Calculated properties

DFT (r2SCAN) run on HfTaFe2 (P4/mmm, no. 123) finished: E_f = -0.08 eV/atom
DFT (r2SCAN) run on Sc2Mg2Tc (I4/mmm) finished: reflectance (λ = 450 nm) = 51 %, reflectance (λ = 550 nm) = 54 %, reflectance (λ = 633 nm) = 57 %, reflectance (λ = 650 nm) = 57 %